Calculated properties

free-standing (001) slab of monoclinic (P21/c) Hf₀.₅Zr₀.₅O₂ with 6 cation layers, Hf and Zr in alternate planes, 2×1 cell, bare, doped with 1 N for O and 1 F for O per 53 Å² cell, dopants in the middle layers | one-shot HSE06 on r2SCAN+rVV10 orbitals and geometries (remark: not checked against measurements) | N doping energy relative to HF and NH₃ as reactants and H₂O as product: 1.759 eV per N